Formula  System  Method  Remark  Result
the aqueous cleavage of the Y-O bond of Y(OH)F(H2O)-OY(OH)2(H2O) (a cluster model of Y2O3) by HF2⁻  3 further explicit waters, etchant at 1 mol/L, a path on which the metal first binds the new group  ωB97M-V/C-PCM//B3LYP-D4  this method missed its lab check; includes the metal's uptake of water; the metal may hold too few waters; forms with a further bridge, which can be much lower, were left out  ΔG for forming the first intermediate, with the bond unbroken and a new non-water ligand on the metal, from the separate reactants at 25 °C -194.7 kJ/mol; ΔG‡(TS2) with respect to the separated reactants for Y–F bond formation at 25 °C -175.4 kJ/mol; ΔG(IM2) relative to isolated reactants (bond unbroken, new metal-bound group other than H₂O, T = 25 °C) -228.9 kJ/mol; Gibbs energy of the third transition state relative to the separated reactants (Y-O forms and Y-O breaks, 25 °C) -182.4 kJ/mol
H₃PO₄-assisted aqueous hydrolysis of the B-N bond in the boron nitride cluster model B(OH)₂-NHBH₂  3 extra explicit H2O, [etchant] = 1 M, associative pathway  ωB97M-V/C-PCM//B3LYP-D4  this method missed its lab check  ΔG for forming the first intermediate, an adduct, from the separate reactants at 25 °C 65.0 kJ/mol
reaction in water in which the ClO⁻ anion oxidizes the Si–H bond of SiF₃-H  reactants plus 3 explicit H2O, etchant conc. 1 M, multistep oxidative route  r2SCAN-D4/SMD//B3LYP-D4  this method missed its lab check  ΔG for forming the first intermediate, an adduct, from the separate reactants at 25 °C -26.5 kJ/mol; ΔG‡(TS2) with respect to the separated reactants for Si–O bond formation at 25 °C -14.3 kJ/mol; ΔG(IM2) relative to isolated reactants (adduct, T = 25 °C) -13.8 kJ/mol; Gibbs energy of the third transition state relative to the separated reactants (H-O forms, Si-H breaks and O-Cl breaks, 25 °C) -6.4 kJ/mol; ΔG_PC relative to isolated reactants (T = 25 °C) -420.7 kJ/mol
attack of aqueous HF₂⁻ on the SiGeSn cluster model Si(SiH₃)(SnH₃)(OH)-SiH₃ with cleavage of the Si–Si bond  3 extra explicit H2O, [etchant] = 1 M, associative pathway  LC-ωPBE-D3(BJ)/SMD//B3LYP-D4  this method missed its lab check  ΔG for forming the first intermediate, an adduct, from the separate reactants at 25 °C 41.9 kJ/mol; ΔG(IM2) relative to isolated reactants (bond cleaved, new group on central atom, T = 25 °C) 88.6 kJ/mol; Gibbs free energy change at 25 °C from the isolated reactants to the third transition state (transfer of hydrogen) 87.1 kJ/mol; ΔG_PC relative to isolated reactants (T = 25 °C) -70.9 kJ/mol
F⁻-induced cleavage of the Si-C bond of SiF₃-C₆H₅ in water (cluster model of an as-deposited or plasma-treated low-k film)  3 extra explicit H2O, [etchant] = 1 M, associative pathway  r2SCAN-D4/SMD//B3LYP-D4  this method missed its lab check  ΔG for forming the first intermediate, an adduct, from the separate reactants at 25 °C -18.6 kJ/mol; ΔG‡(TS2) with respect to the separated reactants for Si–O bond formation at 25 °C 2.5 kJ/mol; ΔG(IM2) relative to isolated reactants (adduct, T = 25 °C) -3.5 kJ/mol; relative Gibbs free energy G_rel of TS3 versus separated reactants, Si-C bond breaking and H transfer, 25 °C 79.6 kJ/mol; ΔG_PC relative to isolated reactants (T = 25 °C) -120.5 kJ/mol
F⁻-mediated splitting of SiF₃-OSiH₃ (SiO₂ model cluster) at its Si–O bond under aqueous conditions  2 extra explicit H2O, [etchant] = 1 M, associative pathway  LC-ωPBE-D3(BJ)/SMD//B3LYP-D4  this method missed its lab check  ΔG for forming the first intermediate, an adduct, from the separate reactants at 25 °C -39.9 kJ/mol; ΔG‡(TS2) with respect to the separated reactants for Si–O bond formation at 25 °C -19.9 kJ/mol; ΔG(IM2) relative to isolated reactants (adduct, T = 25 °C) -28.0 kJ/mol; relative free energy of TS3 (2 H transfers, 25 °C, isolated reactants = 0) 3.9 kJ/mol; ΔG(INT3, adduct) vs. separated reactants at 25 °C -9.1 kJ/mol; fourth transition-state free energy with respect to infinitely separated reactants (silicon–oxygen bond cleavage, 25 °C) -6.1 kJ/mol
the aqueous cleavage of the Si-H bond of SiH(CH3)2-H (a cluster model of hydrogen-rich SiC or SiCO) by F⁻  3 further explicit waters, etchant at 1 mol/L, associative path  PBE0-D3(BJ)/SMD//B3LYP-D4  this method missed its lab check; a structure keeps a stray imaginary mode  ΔG for forming the first intermediate, an adduct, from the separate reactants at 25 °C 89.0 kJ/mol
H₃PO₄-assisted hydrolysis of the B-O bond in BF₂-OSi(OH)₃ (a borosilicate glass cluster model) in aqueous solution  3 extra explicit H2O, [etchant] = 1 M, associative pathway  r2SCAN-D4/SMD//B3LYP-D4  this method missed its lab check  ΔG for forming the first intermediate, an adduct, from the separate reactants at 25 °C -38.3 kJ/mol